When an Ir_In center in c-indium sesquioxide (charge +1, spin 1/2, on the In site with 6 O at a mean 2.18 Å, about Ci symmetry, nucleus: O with 4 In at 2.11 to 2.24 Å, 4.07 Å from the atom with the most spin, mean of 2 alike) is calculated with HSE06 hybrid DFT, the p-projected spin magnetization within the atom's PAW sphere is 0.009 electrons.